formula	method	remark	log10 of the high-pressure-limit unimolecular rate constant k∞ in s⁻¹ at 200 °C	log10 of the high-pressure-limit unimolecular rate constant k∞ in s⁻¹ at 300 °C	log10 of the high-pressure-limit unimolecular rate constant k∞ in s⁻¹ at 400 °C
the gas-phase reaction P(OMe)3 → PH(OMe)2 + HCHO	transition-state theory on ωB97M-V//PBE0-D3(BJ)	not checked against measurements	-17.6	-12.3	-8.5
the gas-phase reaction Sn(vinyl)Cl3 → SnHCl3 + C2H2	transition-state theory on ωB97M-V//PBE0-D3(BJ)	not checked against measurements	-26.1	-19.1	-14.2
gas-phase reaction InH2(OMe) → InH3 + HCHO	transition-state theory on CCSD(T)//PBE0-D3(BJ)	not checked against measurements	-1.2	1.3	3.1
gas-phase reaction InH2(OSiMe3) → InH + SiMe3(OH)	transition-state theory on CCSD(T)//PBE0-D3(BJ)	not checked against measurements	-6.7	-3.1	-0.6
the gas-phase reaction Mo(NEt2)5 → MoH(NEt2)4 + EtN=CHMe	transition-state theory on ωB97M(2)//PBE0-D3(BJ)	not checked against measurements	-5.0	-1.8	0.5
the gas-phase reaction SiMe3(tBu) → SiHMe3 + Me2C=CH2	transition-state theory on ωB97M-V//PBE0-D3(BJ)	not checked against measurements	-28.4	-21.1	-16.0
gas-phase reaction TaF4(OEt) → TaF4(OH) + C2H4	transition-state theory on r2SCAN-D4//PBE0-D3(BJ)	not checked against measurements	-10.0	-5.9	-3.0
the gas-phase reaction Mo(OiPr)6 → MoH(OiPr)5 + Me2CO	transition-state theory on r2SCAN-D4//PBE0-D3(BJ)	not checked against measurements	-7.5	-3.9	-1.4